Computed values

We ran HSE06 on delafossite AlCuO2 (No. 166) (non-spin-polarized) and found that its formation energy is -2.19 eV per atom.
When CoFe2 (No. 164) is calculated with r²SCAN, the formation energy is -0.12 eV per atom.
When InW2N5 (P2/m) is calculated with r²SCAN, the formation energy is -0.27 eV per atom.
We ran r²SCAN+rVV10 on SbAsSe4 (No. 12) and found that its formation energy is -0.04 eV per atom.
We ran r²SCAN on MnThAsN (No. 129) and found that its formation energy is -1.44 eV per atom.
We ran r²SCAN+U on LuFeO3 (R3c) and found that its formation energy is -2.80 eV per atom.
When TaO (No. 221) is calculated with r²SCAN+rVV10, the formation energy is -2.21 eV per atom.
When Cr16CoBeCd6S32 (No. 160) is calculated with r²SCAN, the formation energy is -1.01 eV per atom.